Computed values

PBEsol gives Ag substituting for Zn in Sr2ZnN2 (space group I4/mmm) (1 in 5) a lattice parameter along the a axis of 3.797 Å, a lattice constant c of 12.84 Å, a mean dopant-site bond length (CN = 2) of 2.026 Å and a change in average atomic volume of 0.216 %.

PBEsol predicts that N on the O site (NO) (next to 3 In and 1 Mg) in rhombohedral GaInMgO<sub>4</sub> (space group R3m) (6.25% N) has a lattice parameter along the a axis of 3.342 Å, a lattice constant c of 25.47 Å, a mean dopant-site bond length (CN = 4) of 2.161 Å and a change in average atomic volume of 0.811 %.